First-principles data

## wurtzite AlN(0001) capacitor with short-circuited Pt(111) electrodes, 8 cation planes thick, fcc Pt strained to fit the film, abrupt single-domain model, with 1 N removed and 1 O added for each outermost cation at its top interface, at the top electrode
PBEsol with a finer k-mesh on r2SCAN+rVV10 geometries results
remark: the same calculation in r2SCAN+rVV10 missed its lab check; an electrode reconstructed; includes any change in the interface's bonding
change in electron barrier height on polarisation reversal (pointing away from the electrode minus towards it): 1.92 eV

## a shorted capacitor of polar (Pca21) Hf0.5Zr0.5O2 (001) between Mo(110) electrodes, 8 cation planes thick, ordered alloy, bcc Mo strained to fit the film, abrupt single-domain model, polarization counted from cubic fluorite, with 1/2 O added and 1/2 H added for each outermost cation at its top interface, at the bottom electrode
TASK on r2SCAN+rVV10 geometries results
remark: the same calculation in r2SCAN+rVV10 missed its lab check; includes any change in the interface's bonding
change in electron barrier height on polarisation reversal (pointing away from the electrode minus towards it): 0.08 eV